Q: What does rSCAN give for VTe2 in P63mc?
A: The net magnetization is 0.45 Bohr magnetons per atom.

Task: estimate the HSE06+D3 result for tungsten(IV) selenide in P6̄m2, No. 187 (external pressure of 4 GPa).
Answer: (V − V0)/V0 -7.475 %

Q: What does GGA-PBEsol give for ErRbS₂ in P6₃/mmc, No. 194 (constrained to the CsErS₂ lattice)?
A: The average distance from each atom to its closest neighbor is 2.908 Å and the mean distance d_avg of the 6 nearest atoms from the Rb site is 3.390 Å.

Q: What does PET-OMat-S (machine-learned potential) give for GaNiIrSc in P6₃mc, No. 186?
A: The Hill shear modulus is 45.53 GPa, the Hill Young's modulus EH is 122.8 GPa, the second-order elastic constant C11 is 205.2 GPa, the second-order elastic constant C12 is 110.2 GPa, the second-order elastic constant C13 is 98.26 GPa and the second-order elastic constant C33 is 189.2 GPa.

Task: estimate the LAK result for TaTiN in P4/nmm.
Answer: volume per atom 13.1 A^3/atom

Task: estimate the MGGAC result for PdRb₂H₆ in Fm3̄m, No. 225 (under biaxial strain of +1% in the (001) plane, other dimensions fixed) (remark: doubtful).
Answer: effective mass of electrons 0.73 m_e

Task: estimate the CHGNet 0.3.0 (machine-learned potential) result for Cd₂MgF₆ in P3̄1m, No. 162 (remark: without LO-TO splitting).
Answer: highest Γ-point phonon frequency 430 cm-1

Task: estimate the r²SCAN result for CuAgSe₂ in P2₁/c, No. 14.
Answer: ΔEf -0.12 eV/atom

Q: What does HSE give for WY₆O₁₂ in R3̄, No. 148?
A: The computed Eg (direct) is 4.558 eV.

Task: estimate the rev-vdW-DF2 result for 3R-Lu₂CCl₂ (uniaxial strain ε = -2% along [11̄00]) (remark: doubtful).
Answer: effective mass of electrons 0.42 m_e

Task: estimate the GGA-PBEsol result for Sn₂Au₃Co₃ in Pm, No. 6 (uniaxial strain ε = -2% along [010]).
Answer: longest Co–neighbour distance in the first coordination sphere 3.457 Å and average Poisson strain 1.142 %

Q: What does DD-r2SCANH give for C₁₀H₆Cl₂N₂S₂ in P1̄, No. 2 (external pressure of 4 GPa)?
A: The computed Eg (direct) is 3.872 eV.